DFT results

formula & functional & remark & interfacial work of separation [J/m²] \\
\hline
I4/mcm CuAl2(101) on Pna21 MgSiN2(100) & r2SCAN+rVV10 & this method failed a lab check: work of separation & 2.01 \\